Computed values

* GaPdU in P-62m: r²SCAN volume per atom 20 Å³/atom
* Sc3Cu2Ge4 in C2/m: r²SCAN Drude plasma energy ħΩ_p 3.16 eV, Fermi-surface rms average of v_F 4.92 ×10⁵ m/s, ρλ 25.2 ×10⁻¹⁶ Ω m², lowest Drude plasma frequency 2.67 eV, Drude plasma energy (maximum over directions) 3.46 eV, electrical resistivity times electron mean free path (ρ·λ) for transport along the best axis 22.0 ×10⁻¹⁶ Ω m²
* BaCm(CO3)2F in R-3m: r²SCAN electric field gradient V_zz at F 1.79 ×10²¹ V/m², EFG asymmetry parameter η at the F site 0.00
* CPSb2Ti4 in P-3m1: r²SCAN real part of the dielectric function at 633 nm -2.9, imaginary part of the dielectric function at 633 nm 17
* ordered Hf0.5Ti0.5As in P63mc: r²SCAN (remark: metallic, and in good metals electrons carry most of the heat) Pugh ratio (K/G) 1.66, longitudinal wave velocity 5.25 km/s, sound velocity v_T (shear mode) 3.04 km/s, average sound speed v_avg 3.37 km/s, θ_D 379 K, theoretical minimum κ_L 0.90 W/mK
* V8Cr2Co in C2/m: r²SCAN σ_abs/V for a small spherical nanoparticle in water at λ = 400–700 nm 10 μm²/μm³, σ_abs/V for a small spherical nanoparticle in water at λ = 700–1350 nm 3.2 μm²/μm³
* Li4Pu3ZrS8 in R-3m: r²SCAN Drude plasma energy ħΩ_p 0.97 eV, Fermi-surface rms average of v_F 1.23 ×10⁵ m/s, ρλ 83.5 ×10⁻¹⁶ Ω m², lowest Drude plasma frequency 0.62 eV, Drude plasma energy (maximum over directions) 1.10 eV, electrical resistivity times electron mean free path (ρ·λ) for transport along the best axis 63.4 ×10⁻¹⁶ Ω m²
* Ga3GeLa2 in Pmm2: r²SCAN elastic modulus c11 158 GPa, elastic modulus c12 40.3 GPa, elastic modulus c13 42.7 GPa, elastic modulus c22 114 GPa, elastic modulus c23 40.5 GPa, elastic modulus c33 170 GPa
* Ag3Ni3TeO8 in C2/m: r2SCAN+U n(Te 5p) per atom summed over filled states 1.2, E_F-referenced center of mass of the occupied Te 5p partial DOS -6.78 eV, n(O 2p) per atom summed over filled states 5.1, E_F-referenced center of mass of the occupied O 2p partial DOS -3.89 eV
* GdHO2 in P21/m: r²SCAN m_h* (∥ a) 1.4 mₑ, b-axis hole effective mass 1.7 mₑ, m_h* (⊥ ab plane) 12 mₑ
* Ag2IrMg6 in P-3m1: r²SCAN 450 nm reflectance 70 %, 550 nm reflectance 71 %, 633 nm reflectance 74 %, 650 nm reflectance 73 %
* AgF6GeNa in P-31c: r2SCAN shifted to the HSE06 gap real part of the refractive index at 589 nm with the electric field perpendicular to c 1.46, refractive index at 589 nm for light polarized along c 1.45
* Ga2Pu in P6/mmm: r²SCAN shortest Ga–Ga bond length 2.43 Å, Pu–Ga nearest-neighbor distance 3.24 Å
* GaNbO4 in C2/m: r²SCAN pressure derivative of the band gap 8.5 meV/GPa, calculated band gap volume deformation potential -1.60 eV, calculated derivative of the smallest direct gap with respect to ln V -2.60 eV, inverse volume compressibility 188 GPa
* BaBi2CuPt in P21/m: r2SCAN+rVV10 compression modulus 70 GPa
* CaRh2Sn in Fm-3m: r²SCAN shear modulus μ 58.4 GPa, elastic modulus 153 GPa, Poisson's ratio σ 0.31, D_calc 8.67 g/cm^3, inverse volume compressibility 131 GPa, A^U 0.08